Calculated properties

DD-RSH-CAM run on MgCdSeTe (space group Cc) finished: calculated largest energy gap near the Fermi level = 2.704 eV, calculated highest occupied to lowest unoccupied eigenvalue gap = 2.704 eV
HSE06 run on La3AlO6 (space group Cmc21), selenium on the oxygen site (site 3 of 4), 1-in-24 replacement finished: lattice parameter a = 9.477 Å, unit-cell parameter b = 11.92 Å, unit cell dimension c = 5.675 Å, d_avg (doped site to nearest atom) = 2.330 Å, change in cell volume per atom = 3.582 %
PBEsol run on Ti6Cr2C3N5 (space group P1), phosphorus on the nitrogen site (site 4 of 5), 1-in-10 replacement finished: ΔE_sub = 3.65 eV
r2SCAN run on Sc4AsSe4 (001) surface (space group I4/m), 10.8 Å slab finished: electronic density of states near the Fermi level (within about 0.2 eV) = 0.294 states/eV per atom
AM05 run on Ca5Mg (11-20) surface (space group P-6m2), 5.7 Å slab finished: work function = 1.51 eV
PET-OMAD-S (machine-learned potential) run on BaIn2Ga (010) surface (space group Amm2), 12.6 Å slab finished: surface energy γ = 0.42 J/m^2
PBEsol run on CaSnS2 (space group P4/nmm), lead on the tin site, 1-in-8 replacement finished: ΔE_sub = -0.17 eV
r2SCAN run on ZrAgSi2 (space group P4/nmm) finished: lattice parameter a = 3.788 Å, unit cell dimension c = 9.481 Å, D_calc = 6.232 g/cc, mean nearest-neighbour (NN) spacing = 2.704 Å, mean bond length at the Si site for 8-fold coordination = 2.743 Å
LDA run on Ca4YIn5 (110) surface (space group P4/mmm), 8.0 Å slab (remark: doubtful: the cells may differ in a second way, such as a distortion that only some of them made, so their differences needn't come from the stated change) finished: work function = 3.78 eV
HSE06 run on Ni3Al8 (space group C2/m), neutral nickel vacancy (next to 12 Al), aluminum-rich, 33 atoms/cell (remark: doubtful: it includes the strain energy of another functional's geometry) finished: formation energy E_f = 0.43 eV
PBEsol run on SrSn2Se3 (10-10) surface (space group P-3m1), 11.1 Å slab finished: surface energy γ = 0.50 J/m^2
PBEsol run on NbPd7 (100) surface (space group I4/mmm), 5.9 Å slab finished: work function = 4.86 eV
HSE06+D3 run on MgTe (space group R-3m), sheet, 1 layer finished: mean nearest-neighbour (NN) spacing = 2.780 Å, thickness d from the bottommost to the topmost atom = 3.677 Å, lattice parameter a = 4.615 Å
HSE06 run on In3Al3PAs5 (space group Pm), Si substituting for As (site 3 of 5), 1 in 10 finished: calculated highest occupied to lowest unoccupied eigenvalue gap = 0.000 eV
r2SCAN run on Ti4SiBi2 (101) surface (space group I4/mcm), 11.1 Å slab finished: electronic density of states near the Fermi level (within about 0.2 eV) = 0.938 states/eV per atom
PBEsol run on La2Pt3Zn2 (space group P21/m), neutral native lanthanum interstitial, supercell of 28 atoms finished: maximum displacement of a host atom from its unrelaxed position = 0.680 Å
PBEsol run on keithconnite (Pd20Te7) finished: electronic density of states near the Fermi level (within about 0.4 eV) = 0.445 states/eV per atom
r²SCAN+SOC run on Hf4InTe8 (space group R-3m), neutral hafnium vacancy (site 1 of 2), supercell of 26 atoms finished: electronic density of states near the Fermi level (within about 0.4 eV) = 0.277 states/eV per atom
PBEsol run on Ba2Cu2Cd2S5 (space group C2/m), silver on the copper site, 1-in-6 replacement finished: ΔE_sub = 0.14 eV
WC run on KNiRhCl6 (space group P312), neutral native nickel interstitial, 27-atom host supercell, chemical potentials taken from the elemental phases (remark: doubtful: it includes the strain energy of another functional's geometry) finished: formation energy E_f = 2.17 eV
PBEsol run on YRh2Ga2, film with its surfaces parallel to the (100) planes, about 8 Å thick, orientation given in the ordered crystal's axes, with aluminum in place of the outermost gallium finished: mean nearest-neighbour (NN) spacing = 2.537 Å, thickness d from the bottommost to the topmost atom = 7.205 Å, distance from a substituted site to the nearest host atom in the film = 2.402 Å
r2SCAN run on PdAg3 (space group Pmmn) finished: lattice parameter a = 4.702 Å, unit-cell parameter b = 5.760 Å, unit cell dimension c = 4.910 Å, D_calc = 10.74 g/cc, mean nearest-neighbour (NN) spacing = 2.830 Å, shortest interatomic contact = 2.825 Å
HSE06 run on Ga4Al2PSb4As (space group P1) finished: mixing enthalpy with respect to R3 Ga4Al2PAs5 and R3 Ga4Al2PSb5 = 3.267 meV atom⁻¹
r²SCAN+SOC run on Sc4GeAs2Se (space group P2/m), titanium on the scandium site (next to 3 As, 1 Ge and 2 Se), dopant: Ti, 12.5% finished: electronic density of states near the Fermi level (within about 0.4 eV) = 0.289 states/eV per atom
PBEsol run on cuprite Cu2O (311) surface, 5.1 Å slab finished: valence band maximum below the vacuum level = 5.28 eV; vs expt.: Cu2O (Pn-3m): ionisation energy = 5.4 eV
LDA+SOC run on MnFe3Si8 (space group P4/mmm) finished: electronic density of states near the Fermi level (within about 0.4 eV) = 0.480 states/eV per atom, max. atomic spin moment m_s = 0.141 μ_B, largest magnitude of the atomic orbital moment μ_L = 0.000 μ_B
r2SCAN run on FeRhPd (space group P4/nmm) finished: calculated band gap = 0.00 eV
mTASK run on half-Heusler ZrIrAs (110) surface (space group F-43m), 17.2 Å slab (remark: doubtful: the gap is so narrow that the bands may be crossed or inverted) finished: calculated direct band gap = 0.207 eV
PBEsol run on CuAlF6 (space group R-3) finished: max. atomic spin moment m_s = 1.114 μ_B, G_Hill = 50.71 GPa, VRH Young's modulus = 114.5 GPa, c11 = 101.8 GPa, c12 = -7.19 GPa, c13 = 42.67 GPa
r2SCAN run on Ag2Cu2In (10-11) surface (space group R-3m), 5.0 Å slab (remark: doubtful) finished: work function = 4.16 eV
r2SCAN run on Sc2AgAl2 (space group P4/mbm), neutral silver antisite on the scandium site, 30-atom host supercell, chemical potentials taken from the elemental phases finished: formation energy E_f = 1.36 eV
PBEsol run on HoPO4 (110) surface (space group I41/amd), 9.8 Å slab finished: conduction band minimum below the vacuum level = 6.02 eV